DFT results

r2SCAN predicts that a nearest-neighbor C_As–As_Ga pair in zinc-blende GaAs (trigonal C_3v center, charge q = +1) has a C–As bond length at the defect (64-site supercell, single k-point) of 2.023 Å and a net spin magnetic moment of 0 μB.